Computed values

According to r2SCAN+rVV10, PbTaNbO6 (Cm) has a calculated bandgap energy of 2.96 eV.
According to PET-OMat-S (machine-learned potential), Ba2SrIn3Sn3H3 (R3) has a G_VRH of 23.13 GPa, a VRH-averaged elastic modulus E of 56.69 GPa, a maximum phonon frequency at Γ (simulation cell) of 1062 cm^-1, a mixing enthalpy with respect to P3m1 BaInSnH and P3m1 SrInSnH of 0.256 meV atom⁻¹, a Voigt-Reuss-Hill Poisson ratio ν_VRH of 0.225 and a polycrystalline longitudinal sound velocity of 3.423 km/s.
At the HSE06+D3 level, Li2TeIBr5 (Cm) (uniaxial strain ∥ [100]: +2%) shows a longest I–neighbour distance in the first coordination sphere of 3.039 angstrom and a mean transverse strain ε_trans of -0.508 %.
According to DFT (r2SCAN), Ta2Au3 (P4/nmm) has a mean density of states in a window of roughly ±0.2 eV centred on EF of 0.638 states/eV per atom.
According to hybrid DFT (HSE06), In5N2P3 (R3m) has a calculated bandgap energy of 0.00 eV.
At the DFT (r2SCAN) level, Sr2RuH6 (Fm-3m) (biaxial ε∥ = +2%, (001) plane) shows a density of 4.156 g/cm^3, an average nearest-neighbor distance ⟨dNN⟩ of 1.939 angstrom, a shortest Ru nearest-neighbour distance of 1.718 angstrom, a longest Ru–neighbour distance in the first coordination sphere of 1.719 angstrom and an out-of-plane strain ε⊥ for the (001) orientation of -0.854 %. In the lab, unstrained Sr2RuH6 (fluorite-type metal lattice, Fm-3m) shows a density of 4.25 g/cm³.
According to hybrid DFT (HSE06), Pb3SSeTe (P3m1) has a calculated minimum direct energy gap of 0.859 eV.
According to DFT (r2SCAN), HfZrO4 (P21/m) has a Debye temperature from elastic wave velocities of 466.9 K.
At the DFT (PBEsol) level, MnFe2Ru (I4/mmm) shows a density of 10.19 g/cm^3, an average nearest-neighbor distance ⟨dNN⟩ of 2.488 angstrom, a length of lattice vector a of 3.519 angstrom, a c of 7.046 angstrom and an average distance from the Ru site to its 12 nearest neighbors of 2.489 angstrom.
At the PET-MAD-S 1.6 (machine-learned potential) level, Sc5In3N8 (R-3m) (remark: without LO-TO splitting) shows a maximum zone-center phonon frequency (no LO-TO splitting) of 674 cm^-1.
At the HSE06+D3(BJ) level, LaSe2Cl2 (C2/m) shows a calculated bandgap energy of 0.88 eV.
According to DFT (r2SCAN), ScAlGe (I4/mmm) has a mean density of states in a window of roughly ±0.2 eV centred on EF of 0.373 states/eV per atom, an intraband plasma frequency ωp (isotropic average) of 4.152 eV, an unscreened plasma energy in the basal plane of 4.131 eV, an ωp ∥ c of 4.195 eV, an orientation-averaged ρλ product of 16.54 10⁻¹⁶ Ω m² and a ρλ figure of merit for basal-plane transport of 17.29 10⁻¹⁶ Ω m².
According to HISS, Co2NiCu3Sn6 (R-3) has a calculated bandgap energy of 0.00 eV.
According to DFT-LDA, Ba2Ag2In (Immm) (remark: doubtful: it includes the strain energy of another functional's geometry) has a formation energy from the elements of -0.31 eV per atom.
According to DFT (PBEsol), Rb2ZnSnTe4 (I-42m) has a lowest ω_opt(Γ) (< 0 if imaginary) of 42.30 cm^-1.
According to rVV10, AgAuN4Te2 (P-1) has a lowest ω_opt(Γ) (< 0 if imaginary) of 39.70 cm^-1.